Computed values

[PET-OMat-S (machine-learned potential)] Zr2WC in P6_3/mmc, hexagonal: lowest optical-branch frequency at the BZ center (negative for an imaginary mode) = -32.25 cm⁻¹
[PET-OMat-S (machine-learned potential)] PbSi7 in Amm2: lowest optical-branch frequency at the BZ center (negative for an imaginary mode) = 36.37 cm⁻¹
[PW91] AgAu2N in P4/mmm, tetragonal: lowest optical-branch frequency at the BZ center (negative for an imaginary mode) = -32.07 cm⁻¹
[DFT-r2SCAN] GeZr2O6 in C222, orthorhombic: lowest optical-branch frequency at the BZ center (negative for an imaginary mode) = -37.74 cm⁻¹
[PET-MAD-S 1.6 (machine-learned potential)] TaPbS2 in P6_3/mmc, hexagonal: lowest optical-branch frequency at the BZ center (negative for an imaginary mode) = 11.41 cm⁻¹
[MACE-MPA-0 (machine-learned potential)] HfNbO4 in R-3m: lowest optical-branch frequency at the BZ center (negative for an imaginary mode) = 93.92 cm⁻¹
[DFT-r2SCAN] Nb2O5 in Pbam, orthorhombic: lowest optical-branch frequency at the BZ center (negative for an imaginary mode) = 39.90 cm⁻¹, ε_∞ (isotropic average) = 4.077, long-wavelength index of refraction (isotropic average) = 2.019 [lab value: Nb2O5 (B, C2/c): refractive index 2.64 (at 632.8 nm)]
[optB88-vdW] Al2SeS in R3m, rhombohedral: lowest optical-branch frequency at the BZ center (negative for an imaginary mode) = 74.78 cm⁻¹